HSE06 predicts that the (0001) surface of Nb3C2 in R-3c (10.0 Å film) has a calculated band gap Eg of 0.0 eV.